Calculated properties

compound; symmetry; system; method; remark; result; measured
Ag2PdH4; I4/mmm; -; SevenNet-0 (machine-learned potential); doubtful: it relaxed to a cell whose proportions differ from the given one's by over 8%; ΔHf 0.09 eV per atom; -
CdCr2Se4 spinel; -; -; GGA-PBEsol; -; maximum spin magnetic moment on a single atom 2.951 Bohr magnetons; -
molybdenum tin sulfide Mo3SnS8; No. 187; neutral vacancy on the Mo sublattice (V_Mo) (site 2 of 2), 36-atom supercell; r2SCAN+D3(BJ); -; "average outward breathing displacement of the defect's nearest neighbours 0.057 Å; maximum atomic displacement in the host lattice 0.335 Å"; -
zirconium titanium niobium nitride Zr2Ti2NbN5; No. 71; (010) surface, 4.4 Å thick film; GGA-PBE; -; N(E) within ~0.2 eV of EF 0.572 states/eV per atom; -
CrSi; P213; (001) surface, 6.8 Å film; r²SCAN; doubtful: it includes the strain energy of another functional's geometry; surface energy 2.22 J/m2; -
BeZnO2; I-42d; (110) surface, 4.6 Å film; HSE06@PBE; -; IP 7.65 eV; -
WTeS; No. 12; -; PET-OMat-S+D3(BJ) (machine-learned potential); -; volume 21.3 Å³ per atom; -
infinite-layer CaCuO2; -; neutral vacancy on the Ca sublattice (V_Ca), 32-atom supercell; vdW-DF2; -; N(E) within ~0.4 eV of EF 0.312 states/eV per atom; -
lutetium fluoride LuF3; No. 164; (10-10) surface, 13.4 Å thick film; HSE06@PBE; -; electron affinity (EA) 1.73 eV; -
α-Ti; No. 194; -; optB88-vdW; -; N(E) within ~0.4 eV of EF 1.282 states/eV per atom; -
intermetallic RuCuGa4; No. 47; substitutional Ir impurity at the Ru site (Ir_Ru), 1 in every 4 substituted; PET-OMAD-S (machine-learned potential); -; energy of substitution -0.45 eV; -
indium gallium antimonide In3GaSb4; No. 6; -; r²SCAN; doubtful: it includes the strain energy of another functional's geometry; ΔHf -0.22 eV per atom; -
MnB2; P6/mmm; neutral B vacancy, 24-atom cell; r²SCAN; -; "N(E) within ~0.4 eV of EF 0.249 states/eV per atom; total magnetic moment per cell 0.001 Bohr magnetons; maximum spin magnetic moment on a single atom 2.668 Bohr magnetons"; -
SrCaCu2O4; P4/mmm; -; PBE+D3(BJ); -; N(E) within ~0.4 eV of EF 0.174 states/eV per atom; -
B2AsSb; No. 160; (11-20) surface, 5.3 Å thick film; HSE; -; computed bandgap energy 0.00 eV; -
α-CsReO4; No. 141; -; SCAN; doubtful: it includes the strain energy of another functional's geometry; ΔHf -1.98 eV per atom; CsReO4 (Pnma): formation enthalpy = -1076 kJ/mol (298 K)